Relaxed structures from a DFT study of these cases:
- bis(cyclopentadienyl)dimethylhafnium adsorbed on a full inhibitor layer of butanethiol (bound by BuSH → C4H9S* + ½ H2; 6.1 per nm²) on bare Cu(111)
- the reaction HfCp2Me2 → Hf(C5H5)2Me* + Me* (HfCp2Me2 = bis(cyclopentadienyl)dimethylhafnium) at a full inhibitor layer of butanethiol (bound by BuSH → C4H9S* + ½ H2; 6.1 per nm²) on bare Cu(111)
- the reaction [C4H9S]* + HfCp2Me2 → Me* + [C4H9S]Hf(C5H5)2Me (HfCp2Me2 = bis(cyclopentadienyl)dimethylhafnium) at a full inhibitor layer of butanethiol (bound by BuSH → C4H9S* + ½ H2; 6.1 per nm²) on bare Cu(111)
- the reaction HfCp2Me2 → HfC11H13* + CH3* (HfCp2Me2 = bis(cyclopentadienyl)dimethylhafnium) at a full inhibitor layer of butanethiol (bound by BuSH → C4H9S* + ½ H2; 6.1 per nm²) on bare Cu(111)
- bis(cyclopentadienyl)dimethylhafnium adsorbed on a full inhibitor layer of butanethiol (bound by BuSH → C4H9S* + ½ H2; 6.1 per nm²), less one molecule per cell, on bare Cu(111)
- the reaction [C4H9S]* + HfCp2Me2 → Me* + [C4H9S]Hf(C5H5)2Me (HfCp2Me2 = bis(cyclopentadienyl)dimethylhafnium) at a full inhibitor layer of butanethiol (bound by BuSH → C4H9S* + ½ H2; 6.1 per nm²), less one molecule per cell, on bare Cu(111)
- the reaction HfCp2Me2 → Hf(C5H5)2Me* + Me* (HfCp2Me2 = bis(cyclopentadienyl)dimethylhafnium) at a full inhibitor layer of butanethiol (bound by BuSH → C4H9S* + ½ H2; 6.1 per nm²), less one molecule per cell, on bare Cu(111)
- the reaction HfCp2Me2 → HfC11H13* + CH3* (HfCp2Me2 = bis(cyclopentadienyl)dimethylhafnium) at a full inhibitor layer of butanethiol (bound by BuSH → C4H9S* + ½ H2; 6.1 per nm²), less one molecule per cell, on bare Cu(111)

They can include metastable forms and reference structures, such as a clean host or a free molecule. Learned potentials proposed many of the starting structures, and made any amorphous part.

A slab (C48Cu108H97HfS9), relaxed in r2SCAN+rVV10 with the first 54 atoms held:
263
Lattice="13.0813 0 0 -6.5407 11.3288 0 0 0 32.5" pbc="T T F"
Cu 2.907 0 6
Cu 7.267 0 6
Cu 11.628 0 6
Cu 0.727 1.259 6
Cu 5.087 1.259 6
Cu 9.448 1.259 6
Cu -1.454 2.518 6
Cu 2.907 2.518 6
Cu 7.267 2.518 6
Cu 0.727 3.776 6
Cu 5.087 3.776 6
Cu 9.448 3.776 6
Cu -1.454 5.035 6
Cu 2.907 5.035 6
Cu 7.267 5.035 6
Cu -3.634 6.294 6
Cu 0.727 6.294 6
Cu 5.087 6.294 6
Cu -1.454 7.553 6
Cu 2.907 7.553 6
Cu 7.267 7.553 6
Cu -3.634 8.811 6
Cu 0.727 8.811 6
Cu 5.087 8.811 6
Cu -5.814 10.07 6
Cu -1.453 10.07 6
Cu 2.907 10.07 6
Cu 1.454 0 8.056
Cu 5.814 0 8.056
Cu 10.174 0 8.056
Cu -0.727 1.259 8.056
Cu 3.634 1.259 8.056
Cu 7.994 1.259 8.056
Cu 1.454 2.518 8.056
Cu 5.814 2.518 8.056
Cu 10.174 2.518 8.056
Cu -0.727 3.776 8.056
Cu 3.634 3.776 8.056
Cu 7.994 3.776 8.056
Cu -2.907 5.035 8.056
Cu 1.454 5.035 8.056
Cu 5.814 5.035 8.056
Cu -0.727 6.294 8.056
Cu 3.634 6.294 8.056
Cu 7.994 6.294 8.056
Cu -2.907 7.553 8.056
Cu 1.454 7.553 8.056
Cu 5.814 7.553 8.056
Cu -5.087 8.811 8.056
Cu -0.727 8.811 8.056
Cu 3.634 8.811 8.056
Cu -2.907 10.07 8.056
Cu 1.454 10.07 8.056
Cu 5.814 10.07 8.056
Cu 2.166 1.251 10.133
Cu 6.529 1.251 10.132
Cu 10.887 1.251 10.129
Cu -0.004 2.519 10.091
Cu 4.357 2.518 10.092
Cu 8.717 2.518 10.092
Cu 2.179 3.758 10.095
Cu 6.54 3.758 10.096
Cu 10.899 3.76 10.094
Cu -0.015 5.028 10.133
Cu 4.346 5.027 10.133
Cu 8.705 5.028 10.135
Cu -2.185 6.294 10.094
Cu 2.176 6.294 10.093
Cu 6.536 6.294 10.094
Cu -0.002 7.535 10.095
Cu 4.358 7.535 10.095
Cu 8.719 7.535 10.095
Cu -2.194 8.804 10.133
Cu 2.165 8.803 10.134
Cu 6.526 8.803 10.134
Cu -4.364 10.07 10.093
Cu -0.004 10.071 10.094
Cu 4.356 10.069 10.093
Cu -2.182 11.311 10.094
Cu 2.18 11.31 10.095
Cu 6.54 11.31 10.093
Cu 0.731 1.255 12.143
Cu 5.098 1.254 12.14
Cu 9.456 1.254 12.143
Cu -1.446 2.563 12.142
Cu 2.915 2.558 12.149
Cu 0.735 3.724 12.143
Cu 5.094 3.722 12.143
Cu 9.454 3.724 12.143
Cu -1.448 5.032 12.147
Cu 2.912 5.03 12.148
Cu 0.734 6.338 12.148
Cu 5.093 6.338 12.148
Cu -1.447 7.501 12.144
Cu 2.913 7.501 12.145
Cu 7.274 7.5 12.145
Cu -3.627 8.808 12.145
Cu 0.731 8.808 12.149
Cu 5.092 8.807 12.148
Cu -5.805 10.113 12.148
Cu -1.445 10.113 12.149
Cu -3.626 11.278 12.145
Cu 0.736 11.277 12.145
Cu 5.095 11.275 12.138
Cu 7.277 2.559 12.151
Cu 7.27 5.03 12.151
Cu -3.627 6.337 12.151
Cu 2.915 10.111 12.151
S 3.593 1.252 13.912
S 7.951 1.253 13.918
S 12.277 1.256 13.91
S 1.387 5.032 13.914
S 5.736 5.031 13.917
S 10.112 5.028 13.914
S -0.791 8.805 13.919
S 3.572 8.806 13.92
S 7.937 8.806 13.915
H 1.016 0.384 15.226
H 5.398 0.38 15.246
H 1.018 2.155 15.203
H 5.387 2.151 15.241
H 9.739 2.16 15.247
H -3.352 9.701 15.249
H 5.363 9.716 15.247
H 9.751 0.39 15.263
C 0.385 1.271 15.326
C 4.76 1.262 15.349
H -1.179 4.173 15.278
H 3.176 4.167 15.275
H 7.531 4.166 15.27
H -1.199 5.943 15.262
H 3.162 5.937 15.264
H 7.518 5.937 15.258
H -3.353 7.931 15.265
H 1.007 7.936 15.265
H 5.373 7.946 15.267
H 1 9.706 15.251
C 9.112 1.272 15.36
C 2.534 5.048 15.367
C 6.891 5.048 15.364
C -1.823 5.052 15.367
C -3.986 8.818 15.359
C 0.37 8.819 15.361
C 4.735 8.828 15.361
C -0.383 1.29 16.632
C 3.976 1.26 16.647
H 3.317 0.384 16.671
H 7.674 0.4 16.693
H 12.033 0.419 16.676
C 8.329 1.278 16.659
H 3.315 2.135 16.672
H -1.039 2.169 16.656
H 7.665 2.15 16.68
H 1.074 4.172 16.672
H 5.441 4.172 16.683
H 9.806 4.173 16.682
C 1.734 5.048 16.655
C -2.624 5.055 16.656
C 6.097 5.05 16.657
H -3.295 5.922 16.664
H 1.072 5.922 16.673
H 5.432 5.922 16.673
H -1.08 7.953 16.686
H 3.294 7.961 16.696
H 7.64 7.958 16.682
C -4.776 8.829 16.654
C -0.417 8.826 16.658
C 3.952 8.838 16.661
H -5.432 9.709 16.671
H -1.077 9.702 16.677
H 3.288 9.711 16.679
H 1.18 0.418 17.832
H 5.539 0.392 17.847
H 1.198 2.165 17.803
H 9.887 2.17 17.849
H 5.516 9.724 17.846
H 9.898 0.423 17.86
C 0.528 1.299 17.854
C 4.872 1.26 17.882
C 9.231 1.292 17.89
H 5.526 2.139 17.856
H -1.068 4.216 17.885
H 3.286 4.179 17.87
H 7.655 4.193 17.871
C 2.616 5.046 17.9
C -1.743 5.079 17.901
C 6.987 5.062 17.896
H 3.27 5.926 17.885
H 7.643 5.939 17.863
H -1.094 5.962 17.867
H -3.231 7.95 17.868
H 1.136 7.954 17.868
H 5.515 7.978 17.864
C -3.883 8.83 17.891
C 0.477 8.83 17.894
C 4.854 8.852 17.891
H -3.212 9.696 17.854
H 1.141 9.701 17.859
H 3.435 0.363 19.235
C 4.074 1.25 19.178
C -0.252 1.331 19.159
C 8.444 1.296 19.194
H 3.424 2.126 19.248
H -0.899 2.213 19.209
H 1.171 4.137 19.237
C 1.808 5.026 19.192
C -2.55 5.082 19.193
C 6.192 5.063 19.195
H -3.226 5.941 19.233
C -4.677 8.849 19.191
C -0.316 8.839 19.195
C 4.073 8.864 19.199
H 7.812 0.407 19.276
H 12.186 0.45 19.253
H 7.789 2.169 19.257
H 5.552 4.179 19.269
H 9.917 4.181 19.278
H 1.154 5.9 19.263
H 5.541 5.94 19.258
H -0.963 7.96 19.268
H 3.421 7.989 19.277
H 7.747 7.978 19.266
H -5.31 9.739 19.253
H -0.958 9.722 19.259
H 3.436 9.751 19.27
H 0.414 1.358 20.025
H 4.725 1.253 20.056
H 9.107 1.317 20.063
H 2.455 5.012 20.072
H -1.905 5.127 20.073
H 6.849 5.073 20.067
H -4.021 8.846 20.065
H 0.344 8.842 20.065
H 4.742 8.858 20.063
H 2.2 2.608 21.243
H -0.203 3.728 21.279
H -4.327 11.243 21.341
H 11.308 1.566 21.529
H 6.118 10.778 21.534
C -0.641 3.361 22.195
C -4.872 11.032 22.248
C 11.631 2.212 22.33
C 2.313 2.67 22.33
C 6.82 10.805 22.353
H 3.289 2.234 22.569
H 2.349 3.736 22.58
Hf 0.686 1.661 23.502
C -0.458 3.919 23.479
C -4.322 10.977 23.548
C 11.311 2.063 23.704
H 0.151 4.779 23.714
C 6.512 10.606 23.724
H -3.289 11.155 23.806
H 10.694 1.288 24.131
H 5.535 10.394 24.13
C -1.161 3.125 24.41
C -5.366 10.705 24.458
C 1.482 2.186 25.531
H -1.199 3.284 25.476
H -5.266 10.62 25.528
H 1.549 3.273 25.645
H 2.488 1.773 25.665
H 0.878 1.82 26.369

A slab (C48Cu108H97HfS9), relaxed in r2SCAN+rVV10 with the first 54 atoms held:
263
Lattice="13.0813 0 0 -6.5407 11.3288 0 0 0 32.5" pbc="T T F"
Cu 2.907 0 6
Cu 7.267 0 6
Cu 11.628 0 6
Cu 0.727 1.259 6
Cu 5.087 1.259 6
Cu 9.448 1.259 6
Cu -1.454 2.518 6
Cu 2.907 2.518 6
Cu 7.267 2.518 6
Cu 0.727 3.776 6
Cu 5.087 3.776 6
Cu 9.448 3.776 6
Cu -1.454 5.035 6
Cu 2.907 5.035 6
Cu 7.267 5.035 6
Cu -3.634 6.294 6
Cu 0.727 6.294 6
Cu 5.087 6.294 6
Cu -1.454 7.553 6
Cu 2.907 7.553 6
Cu 7.267 7.553 6
Cu -3.634 8.811 6
Cu 0.727 8.811 6
Cu 5.087 8.811 6
Cu -5.814 10.07 6
Cu -1.453 10.07 6
Cu 2.907 10.07 6
Cu 1.454 0 8.056
Cu 5.814 0 8.056
Cu 10.174 0 8.056
Cu -0.727 1.259 8.056
Cu 3.634 1.259 8.056
Cu 7.994 1.259 8.056
Cu 1.454 2.518 8.056
Cu 5.814 2.518 8.056
Cu 10.174 2.518 8.056
Cu -0.727 3.776 8.056
Cu 3.634 3.776 8.056
Cu 7.994 3.776 8.056
Cu -2.907 5.035 8.056
Cu 1.454 5.035 8.056
Cu 5.814 5.035 8.056
Cu -0.727 6.294 8.056
Cu 3.634 6.294 8.056
Cu 7.994 6.294 8.056
Cu -2.907 7.553 8.056
Cu 1.454 7.553 8.056
Cu 5.814 7.553 8.056
Cu -5.087 8.811 8.056
Cu -0.727 8.811 8.056
Cu 3.634 8.811 8.056
Cu -2.907 10.07 8.056
Cu 1.454 10.07 8.056
Cu 5.814 10.07 8.056
Cu 2.169 1.25 10.128
Cu 6.529 1.25 10.129
Cu 10.889 1.25 10.127
Cu -0.002 2.518 10.088
Cu 4.359 2.517 10.089
Cu 8.719 2.518 10.091
Cu 2.179 3.758 10.093
Cu 6.54 3.758 10.093
Cu 10.899 3.759 10.093
Cu -0.014 5.027 10.132
Cu 4.346 5.026 10.132
Cu 8.707 5.026 10.132
Cu -2.183 6.293 10.091
Cu 2.177 6.293 10.092
Cu 6.538 6.293 10.091
Cu -0.001 7.534 10.093
Cu 4.359 7.534 10.093
Cu 8.719 7.535 10.093
Cu -2.194 8.802 10.132
Cu 2.166 8.802 10.132
Cu 6.526 8.802 10.132
Cu -4.363 10.069 10.091
Cu -0.002 10.069 10.091
Cu 4.357 10.068 10.09
Cu -2.18 11.31 10.09
Cu 2.18 11.31 10.091
Cu 6.541 11.309 10.089
Cu 0.733 1.253 12.133
Cu 5.096 1.253 12.137
Cu 9.458 1.253 12.139
Cu -1.443 2.561 12.138
Cu 2.917 2.558 12.142
Cu 7.277 2.557 12.145
Cu 0.736 3.723 12.14
Cu 5.096 3.722 12.14
Cu 9.455 3.724 12.143
Cu -1.449 5.03 12.146
Cu 2.912 5.029 12.146
Cu 7.271 5.029 12.146
Cu -3.626 6.335 12.143
Cu 0.735 6.335 12.143
Cu 5.095 6.334 12.144
Cu -1.446 7.498 12.141
Cu 2.914 7.499 12.142
Cu 7.275 7.498 12.14
Cu -3.629 8.806 12.146
Cu 0.731 8.806 12.146
Cu 5.091 8.805 12.145
Cu -5.804 10.111 12.143
Cu -1.444 10.112 12.143
Cu 2.916 10.112 12.142
Cu -3.625 11.276 12.138
Cu 0.736 11.276 12.139
Cu 5.098 11.272 12.133
S 3.583 1.253 13.906
S 7.952 1.255 13.91
S 12.282 1.254 13.898
S 1.384 5.03 13.915
S 5.744 5.029 13.914
S 10.11 5.029 13.915
S -0.799 8.805 13.913
S 3.562 8.803 13.913
S 7.925 8.806 13.914
H 1.054 0.426 15.197
H 5.398 0.387 15.232
H 0.978 2.196 15.217
H 5.378 2.158 15.229
H 9.722 2.191 15.245
H -3.369 9.714 15.248
H 9.763 0.42 15.261
C 0.386 1.282 15.317
C 4.757 1.265 15.338
H -1.213 4.105 15.275
H 3.162 4.144 15.275
H 7.541 4.161 15.262
H -1.155 5.875 15.254
H 3.183 5.915 15.25
H 7.529 5.932 15.255
H -3.372 7.943 15.282
H 1.001 7.939 15.258
H 5.335 7.898 15.267
H 0.977 9.71 15.262
H 5.366 9.669 15.252
C 9.11 1.292 15.356
C -1.817 5.012 15.365
C 2.539 5.038 15.364
C 6.902 5.043 15.36
C -4.004 8.831 15.364
C 0.356 8.815 15.361
C 4.717 8.795 15.361
C -0.383 1.233 16.622
C 3.978 1.257 16.639
H 12.088 0.322 16.651
H 3.327 0.375 16.665
H 7.684 0.393 16.683
C 8.322 1.284 16.652
H -1.091 2.07 16.662
H 3.309 2.126 16.67
H 7.64 2.143 16.668
H 1.063 4.211 16.686
H 5.456 4.163 16.682
H 9.767 4.216 16.682
C 6.112 5.042 16.656
C -2.607 5.053 16.66
C 1.749 5.066 16.659
H 5.447 5.914 16.678
H -3.219 5.963 16.683
H 1.115 5.961 16.679
H -1.076 7.912 16.682
H 3.246 7.961 16.684
H 7.619 7.986 16.696
C -0.435 8.802 16.655
C 3.927 8.82 16.656
C -4.799 8.858 16.657
H -5.456 9.737 16.66
H -1.115 9.663 16.675
H 3.289 9.711 16.677
H 1.247 0.45 17.791
H 5.55 0.395 17.833
C 0.529 1.276 17.842
H 5.532 2.142 17.838
H 1.13 2.193 17.817
H -3.232 9.743 17.839
H 9.902 0.463 17.864
C 4.881 1.262 17.869
C 9.215 1.317 17.889
H 9.849 2.211 17.855
H -1.111 4.089 17.872
H 3.286 4.154 17.86
H 7.675 4.179 17.858
C -1.716 5.004 17.898
C 2.645 5.044 17.894
C 7.008 5.048 17.891
H -1 5.833 17.864
H 3.327 5.901 17.863
H 7.664 5.926 17.86
H 5.454 7.907 17.869
H -3.258 7.997 17.892
H 1.141 7.969 17.863
C 0.459 8.827 17.892
C 4.822 8.803 17.893
C -3.906 8.881 17.895
H 1.1 9.715 17.857
H 5.513 9.653 17.851
C -0.25 1.205 19.146
H 12.253 0.277 19.209
H 3.462 0.358 19.24
C 4.092 1.251 19.171
C 8.415 1.3 19.186
H -0.957 2.036 19.227
H 3.431 2.121 19.235
H 7.742 2.161 19.245
C 6.219 5.04 19.194
C -2.506 5.06 19.199
C 1.858 5.06 19.199
C -0.332 8.812 19.194
C 4.033 8.842 19.195
C -4.699 8.933 19.196
H -5.328 9.828 19.233
H 7.8 0.399 19.259
H 1.19 4.195 19.27
H 5.579 4.155 19.263
H 9.873 4.223 19.271
H 5.569 5.918 19.269
H -3.093 5.982 19.263
H 1.234 5.955 19.275
H -0.951 7.913 19.267
H 3.356 7.987 19.272
H 7.723 8.065 19.292
H -0.999 9.676 19.259
H 3.423 9.748 19.26
H 0.41 1.249 20.015
H 4.746 1.265 20.046
H 9.067 1.328 20.062
H -1.849 5.018 20.071
H 2.523 5.044 20.066
H 6.882 5.04 20.062
H 0.33 8.834 20.063
H 4.692 8.825 20.066
H -4.036 8.947 20.065
H 11.074 1.036 21.336
H 2.181 2.798 21.325
H -0.416 3.248 21.294
H 2.165 0.115 21.425
H 6.398 10.446 21.505
C 11.385 0.533 22.238
C 2.315 2.194 22.208
C 2.285 0.782 22.264
C 5.842 10.866 22.329
C -0.486 3.334 22.383
H -1.537 3.541 22.617
H 0.1 4.217 22.666
C 10.906 0.794 23.54
Hf 0.249 1.529 23.498
C 2.507 2.678 23.52
C 2.467 0.397 23.618
C 5.974 10.508 23.696
H 10.169 1.536 23.806
H 2.53 3.717 23.813
H -4.033 10.713 23.989
H 6.645 9.762 24.095
C 2.609 1.571 24.39
C 5.054 11.282 24.439
H 2.742 1.616 25.459
H 4.924 11.257 25.51
C -0.065 2.366 25.553
H -1.118 2.628 25.7
H 0.528 3.277 25.689
H 0.208 1.687 26.368

A slab (C48Cu108H97HfS9), relaxed in r2SCAN+rVV10 with the first 54 atoms held:
263
Lattice="13.0813 0 0 -6.5407 11.3288 0 0 0 32.5" pbc="T T F"
Cu 2.907 0 6
Cu 7.267 0 6
Cu 11.628 0 6
Cu 0.727 1.259 6
Cu 5.087 1.259 6
Cu 9.448 1.259 6
Cu -1.454 2.518 6
Cu 2.907 2.518 6
Cu 7.267 2.518 6
Cu 0.727 3.776 6
Cu 5.087 3.776 6
Cu 9.448 3.776 6
Cu -1.454 5.035 6
Cu 2.907 5.035 6
Cu 7.267 5.035 6
Cu -3.634 6.294 6
Cu 0.727 6.294 6
Cu 5.087 6.294 6
Cu -1.454 7.553 6
Cu 2.907 7.553 6
Cu 7.267 7.553 6
Cu -3.634 8.811 6
Cu 0.727 8.811 6
Cu 5.087 8.811 6
Cu -5.814 10.07 6
Cu -1.453 10.07 6
Cu 2.907 10.07 6
Cu 1.454 0 8.056
Cu 5.814 0 8.056
Cu 10.174 0 8.056
Cu -0.727 1.259 8.056
Cu 3.634 1.259 8.056
Cu 7.994 1.259 8.056
Cu 1.454 2.518 8.056
Cu 5.814 2.518 8.056
Cu 10.174 2.518 8.056
Cu -0.727 3.776 8.056
Cu 3.634 3.776 8.056
Cu 7.994 3.776 8.056
Cu -2.907 5.035 8.056
Cu 1.454 5.035 8.056
Cu 5.814 5.035 8.056
Cu -0.727 6.294 8.056
Cu 3.634 6.294 8.056
Cu 7.994 6.294 8.056
Cu -2.907 7.553 8.056
Cu 1.454 7.553 8.056
Cu 5.814 7.553 8.056
Cu -5.087 8.811 8.056
Cu -0.727 8.811 8.056
Cu 3.634 8.811 8.056
Cu -2.907 10.07 8.056
Cu 1.454 10.07 8.056
Cu 5.814 10.07 8.056
Cu 6.528 1.247 10.127
Cu 10.89 1.241 10.134
Cu 2.177 1.256 10.137
Cu 0.004 2.514 10.094
Cu 4.369 2.546 10.114
Cu 8.719 2.512 10.089
Cu 10.909 3.747 10.091
Cu 2.188 3.765 10.099
Cu 6.531 3.757 10.086
Cu -0.015 5.023 10.128
Cu 4.345 5.049 10.135
Cu 8.727 5.021 10.101
Cu -2.186 6.296 10.092
Cu 2.185 6.292 10.089
Cu 6.514 6.29 10.092
Cu -0.007 7.535 10.088
Cu 4.366 7.522 10.096
Cu 8.688 7.529 10.12
Cu -2.202 8.805 10.133
Cu 2.171 8.795 10.133
Cu -4.364 10.075 10.091
Cu -0.004 10.066 10.094
Cu 4.361 10.056 10.094
Cu -2.178 11.32 10.1
Cu 2.183 11.3 10.097
Cu 6.543 11.303 10.092
Cu 6.527 8.782 10.151
Cu 0.745 1.239 12.141
Cu 9.448 1.243 12.142
Cu 5.098 1.299 12.149
Cu 7.267 2.563 12.134
Cu 0.732 3.706 12.147
Cu 9.473 3.706 12.131
Cu -1.447 5.026 12.144
Cu 2.903 5.03 12.139
Cu 7.327 5.004 12.057
Cu -3.625 6.342 12.136
Cu 0.735 6.337 12.127
Cu -1.445 7.502 12.142
Cu 2.932 7.475 12.115
Cu -3.642 8.796 12.139
Cu 0.728 8.807 12.141
Cu 5.075 8.773 12.13
Cu -5.818 10.078 12.144
Cu -1.451 10.125 12.149
Cu 0.732 11.277 12.141
Cu 5.092 11.261 12.141
Cu -1.442 2.54 12.151
Cu 2.943 2.578 12.155
Cu 5.107 3.857 12.191
Cu 7.161 7.398 12.223
Cu 2.91 10.097 12.157
Cu -3.63 11.277 12.152
S 5.808 5.561 13.611
S 12.328 1.221 13.913
S 3.598 1.254 13.923
S 7.906 1.256 13.91
S 1.376 5.032 13.896
S 10.082 5.028 13.896
S -0.778 8.807 13.913
S 3.601 8.758 13.888
S 7.976 8.796 13.9
H 7.234 4.127 14.95
C 6.764 5.1 15.12
H 9.706 0.324 15.214
H 1.048 2.096 15.248
H 9.756 2.094 15.204
H 7.566 5.843 15.176
H 1.041 7.963 15.249
H 5.445 8.03 15.245
H 5.295 9.794 15.245
H 1.023 0.326 15.269
H 5.352 0.297 15.266
C 9.1 1.228 15.324
H 5.415 2.062 15.29
H -1.242 4.114 15.261
H 3.103 4.064 15.261
H 3.185 5.837 15.261
H -1.213 5.884 15.263
H -3.319 7.953 15.268
C 4.739 8.858 15.345
H -3.371 9.721 15.279
H 0.98 9.732 15.267
C 0.402 1.221 15.36
C 4.748 1.201 15.375
C -1.863 5.009 15.354
C 2.512 4.98 15.354
C -3.98 8.818 15.368
C 0.377 8.824 15.36
H 5.227 4.274 16.387
C 5.943 5.103 16.397
H 5.346 6.021 16.457
C 8.339 1.263 16.635
H 1.005 4.167 16.648
H 9.721 4.163 16.636
C -2.677 5.021 16.634
C 1.694 5.02 16.632
H -3.315 5.913 16.649
H 1.06 5.915 16.624
H 3.341 7.876 16.644
C 3.949 8.789 16.638
H 3.271 0.358 16.682
H 7.659 0.405 16.687
H 12.014 0.389 16.685
C -0.387 1.249 16.655
C 3.954 1.215 16.666
H -1.028 2.138 16.668
H 3.316 2.107 16.691
H 7.701 2.154 16.654
H -1.027 7.875 16.677
H 7.661 7.892 16.658
C -4.782 8.784 16.653
C -0.411 8.782 16.655
H -5.466 9.642 16.68
H -1.116 9.622 16.68
H 3.238 9.623 16.678
H 7.475 4.113 17.544
C 6.841 5.002 17.629
H 7.531 5.853 17.64
H 9.965 2.101 17.77
H 5.546 7.974 17.828
H 5.482 0.299 17.878
H 1.154 0.359 17.865
H 9.869 0.357 17.853
C 0.505 1.242 17.892
C 4.841 1.188 17.907
C 9.259 1.268 17.852
H 5.523 2.046 17.884
H 1.178 2.107 17.859
H -1.169 4.102 17.864
H 3.18 4.121 17.906
C -1.81 4.991 17.888
C 2.547 5.017 17.895
H -1.126 5.847 17.875
H 3.239 5.867 17.865
H -3.215 7.934 17.859
H 1.191 7.99 17.856
C -3.9 8.789 17.897
C 0.481 8.825 17.892
C 4.844 8.814 17.874
H -3.261 9.68 17.885
H 1.093 9.734 17.867
H 5.464 9.718 17.855
C 6.068 4.954 18.937
H 5.411 4.08 18.972
H 5.437 5.84 19.058
C 4.033 1.198 19.199
C -0.289 1.256 19.192
C 8.491 1.379 19.162
H 7.907 2.305 19.191
H 9.777 4.143 19.219
H 1.055 4.202 19.247
C -2.631 5.005 19.17
C 1.707 5.077 19.165
H -3.251 5.903 19.236
H 1.065 5.962 19.167
H 3.456 7.845 19.24
H 7.751 7.851 19.232
C -4.705 8.747 19.189
C -0.312 8.773 19.192
C 4.058 8.757 19.178
H 3.367 0.332 19.254
H 12.14 0.381 19.265
H 7.79 0.548 19.288
H -0.925 2.143 19.258
H 3.405 2.092 19.263
H -0.913 7.861 19.252
H -5.369 9.613 19.268
H -0.999 9.62 19.269
H 3.372 9.605 19.263
H 6.743 4.903 19.799
H 9.164 1.385 20.022
H 4.723 8.776 20.045
H 4.68 1.174 20.079
H 0.372 1.254 20.062
H -1.995 4.98 20.056
H 2.331 5.115 20.06
H -4.055 8.738 20.067
H 0.347 8.795 20.062
H 4.268 3.686 20.945
H 6.446 2.406 21.047
H 8.385 6.499 21.359
H 5.36 6.063 21.539
C 4.115 4.241 21.857
C 6.73 2.48 22.1
Cu 7.645 4.245 22.203
C 4.691 5.496 22.167
H 9.694 5.684 22.231
C 8.615 5.879 22.232
H 7.549 1.776 22.28
H 5.858 1.981 22.628
H 2.694 2.942 23.009
C 3.324 3.816 22.968
H 8.385 6.468 23.126
C 4.266 5.862 23.464
Hf 5.614 3.804 23.733
C 3.409 4.841 23.951
H 4.544 6.765 23.988
H 8.561 3.65 24.898
H 2.905 4.841 24.905
H 7.171 1.368 25.014
C 6.825 2.337 25.343
C 7.557 3.537 25.278
C 6.732 4.592 25.747
H 7.022 5.627 25.849
C 5.529 2.621 25.854
H 4.758 1.899 26.072
C 5.488 4.017 26.136
H 4.661 4.548 26.578
